HfTiMo2O10 (space group P-1) was studied in r2SCAN, where its mean electron mass equals 1.18 m_e.
bismuth orthoniobate (space group Cmcm) was studied in PBEsol, where its mean electron mass equals 0.79 m_e.
AgAl3As2Se2 (space group P-4m2) was studied in r2SCAN, where its mean electron mass equals 0.16 m_e.
C₆H₆S₆ (space group P2₁/c) was studied in LDA, where its mean electron mass equals 1.58 m_e.
Within r2SCAN, AuAlSe₂ (space group R-3m) is found to have a mean electron mass of 0.17 m_e.
Experiment gives PbS (Fm-3m) an electron mass of 0.16 m_e (300 K, n-type, 1-17e17 cm-3, apparent Faraday mass assuming spherical energy surfaces, Faraday rotation). Within r2SCAN+rVV10, lead sulphide (space group Cmcm) is found to have a mean electron mass of 0.24 m_e.
Pb3Hg2S5 (space group C2/m) was studied in r2SCAN, where its mean electron mass equals 0.20 m_e.
Within PBEsol, dimagnesium silicate (space group P-3m1) (-2.4% (0001) biaxial strain) is found to have a mean electron mass of 0.41 m_e.
Ge₂BiNbO₆ (space group R3) was studied in HLE17, where its mean electron mass equals 3.40 m_e.
C₇H₆N₄S₃ (space group P-1) was studied in HSE06+D3, where its mean electron mass equals 2.48 m_e.
Ba₂SrCaTe₄ (space group P2/m) was studied in PBEsol (remark: doubtful), where its mean electron mass equals 0.35 m_e.
MgCd₃SeTe₃ (space group P3m1) was studied in PBEsol+D3(BJ), where its mean electron mass equals 0.09 m_e.